With r2SCAN+rVV10, we obtain for a shorted capacitor of polar (Pca21) Hf0.5Zr0.5O2 (111) between Rh(111) electrodes (6 cation planes thick, ordered alloy, fcc Rh strained to fit the film, abrupt single-domain model, polarization counted from cubic fluorite, with 1 O added for each outermost cation at its top interface, polarized away from the top interface, at the interface that the polarization points away from) (remark: not checked against measurements; the film reconstructed here) a number of contacts per unit area between film Zr and electrode Rh atoms of 6.6 per nm², a length of the shortest contact between zirconium in the film and rhodium in the electrode of 3.66 Å and an average Zr(film)–Rh(electrode) contact distance of 3.74 Å.